First-principles data

With r²SCAN+rVV10 shifted to the HSE06 gap, we obtain for layered double perovskite Cs₄Bi₂CdCl₁₂ an onset of direct absorption at 1 per μm of 4.13 eV, a theoretical onset above band gap of 0.27 eV, an onset of direct absorption at 10 per μm of 4.34 eV, a direct absorption at 589 nm of 0.00 per μm and an efficiency of an ideal solar cell 0.5 μm thick by direct absorption of 0.0 %.
With r²SCAN+U shifted to the HSE06 gap, we obtain for NaCrSnF₆ [P-31c, trigonal] a refractive index at 589 nm (across c) of 1.67 and a refractive index at 589 nm (along c) of 1.68.
Calculations on Cs₃Pb₂NpTe₆ [C2/m, monoclinic] with r²SCAN+rVV10 yield a formation energy of -0.95 eV/atom.
Calculations on KAg₂RuBr₈ [P-1, triclinic] with r²SCAN+rVV10 yield a field gradient Vzz (Ru) of 16.0 ×10²¹ V/m², a field gradient's asymmetry (Ru) of 0.48, a quadrupole coupling size (Ru) of 178 MHz and a highest NQR line (Ru) of 51.4 MHz.
With r²SCAN+rVV10, we obtain for Fr₂NiCrS₄ [P-1, triclinic] a sizes of spin moments (with spin-orbit coupling, Ni) of 1.02 μB.
With DFT-r2SCAN, we obtain for La₂Pd₄InGa [P-3m1, trigonal] a states at the Fermi level of 0.48 per eV per atom.
Calculations on La₂PdPt₃P₄ [P-4m2, tetragonal] with DFT-r2SCAN yield an electrons per atom (filled shells, La 5d) of 2.2, a band centre from the Fermi level (filled shells, La 5d) of -3.37 eV, an electrons per atom (filled shells, La 4f) of 0.2, a band centre from the Fermi level (filled shells, La 4f) of -2.25 eV, an electrons per atom (filled shells, Pd 4d) of 9.2 and a band centre from the Fermi level (filled shells, Pd 4d) of -3.45 eV.
Calculations on SrCa₂MgAg₄ [R-3m, rhombohedral] with DFT-r2SCAN yield an absorption of a small sphere in water (400 to 700 nm) of 37 μm²/μm³ and an absorption of a small sphere in water (700 to 1350 nm) of 4.2 μm²/μm³.